DFT results

- GaS (Fm-3m): PBEsol average DOS within approximately ±0.2 eV of the Fermi level 0.415 states/eV per atom, mean magnitude of the group velocity on the Fermi surface 8.810 10⁵ m/s
- antiperovskite Sc3InN (Pm-3m), -1.2% biaxial strain in the (111) plane: r²SCAN-L average DOS within approximately ±0.2 eV of the Fermi level 0.494 states/eV per atom, strain energy 4.725 meV/atom, mean in-plane stress (negative in compression) -3.228 GPa
- GaAlRu₄La₄ (C2), -2.4% biaxial strain in the (100) plane: HSE06 average DOS within approximately ±0.2 eV of the Fermi level 0.367 states/eV per atom, strain energy 7.754 meV/atom, mean in-plane stress (negative in compression) -2.138 GPa
- Ru₅Co₃Ni₂ (Amm2), Amm2 order with 50% unlike pairs: OFR2 (remark: doubtful: the average over energy may be far from the value at the Fermi level itself, and can even change the other way) average DOS within approximately ±0.2 eV of the Fermi level 1.351 states/eV per atom
- PbFe₂Si (P4/mmm): r2SCAN average DOS within approximately ±0.2 eV of the Fermi level 0.674 states/eV per atom, mean magnitude of the group velocity on the Fermi surface 3.885 10⁵ m/s, spin polarization P close to the Fermi level -49.90 %, largest atomic spin magnetic moment 2.255 μB
- La2Pt3Hg3 (Amm2), -1.6% biaxial strain in the (001) plane: r2SCAN average DOS within approximately ±0.2 eV of the Fermi level 0.473 states/eV per atom, strain energy 4.105 meV/atom, mean in-plane stress (negative in compression) -1.774 GPa
- Mn3Fe3PtCo (P4mm), -0.75% biaxial strain in the (001) plane: PBEsol (remark: doubtful) average DOS within approximately ±0.2 eV of the Fermi level 1.184 states/eV per atom, spin polarization P close to the Fermi level 6.20 %, largest atomic spin magnetic moment 1.787 μB, strain energy 1.384 meV/atom, mean in-plane stress (negative in compression) -2.863 GPa
- AlHf₂O (P6₃/mmc): WC average DOS within approximately ±0.2 eV of the Fermi level 0.539 states/eV per atom, polycrystalline shear modulus in the Voigt-Reuss-Hill approximation 88.82 GPa, Hill-averaged Young's modulus 224.6 GPa, stiffness matrix element C11 272.6 GPa, stiffness matrix element C12 79.85 GPa, stiffness matrix element C13 122.3 GPa
- UGeSe (I4/mmm): LDA average DOS within approximately ±0.2 eV of the Fermi level 1.733 states/eV per atom, spin polarization P close to the Fermi level 65.08 %, largest atomic spin magnetic moment 1.453 μB [experiment: ordered moment 0.3 μB (UGeTe type, for U)]
- CoPtSr₂Si₂ (P-4m2): optB88-vdW (remark: doubtful: it relaxed to a cell whose proportions differ from the given one's by over 8%) average DOS within approximately ±0.2 eV of the Fermi level 0.657 states/eV per atom, polycrystalline shear modulus in the Voigt-Reuss-Hill approximation 28.09 GPa, Hill-averaged Young's modulus 66.45 GPa, stiffness matrix element C11 102.5 GPa, stiffness matrix element C12 24.05 GPa, stiffness matrix element C13 23.30 GPa
- Hg₂SrBaSb₂ (P-3m1), at 6 GPa: HSE06 average DOS within approximately ±0.2 eV of the Fermi level 0.256 states/eV per atom
- 6R-tantalum(IV) selenide, -0.5% uniaxial strain along [11-20]: HSE06+D3(BJ) average DOS within approximately ±0.2 eV of the Fermi level 0.437 states/eV per atom, strain energy 0.303 meV/atom, uniaxial stress σ (positive in tension) -0.856 GPa
- Mn₂Zr (Fd-3m): PBEsol+SOC average DOS within approximately ±0.2 eV of the Fermi level 1.144 states/eV per atom, largest atomic spin magnetic moment 0.961 μB, magnitude of the largest atomic orbital magnetic moment 0.009 μB
- Pt3PdGe4 (Pm): PBEsol average DOS within approximately ±0.2 eV of the Fermi level 0.257 states/eV per atom, polycrystalline shear modulus in the Voigt-Reuss-Hill approximation 61.83 GPa, Hill-averaged Young's modulus 164.4 GPa, VRH Poisson's ratio 0.330, polycrystalline longitudinal sound velocity 4.381 km s⁻¹, polycrystalline transverse sound velocity 2.210 km s⁻¹
- Cd₃SSeTe (Imm2): PBEsol average DOS within approximately ±0.2 eV of the Fermi level 0.164 states/eV per atom
- Pt3In (I4/mmm), +2.4% uniaxial strain along [110], other dimensions held: r²SCAN+D3(BJ)-ATM+SOC average DOS within approximately ±0.2 eV of the Fermi level 0.790 states/eV per atom, mean magnitude of the group velocity on the Fermi surface 3.161 10⁵ m/s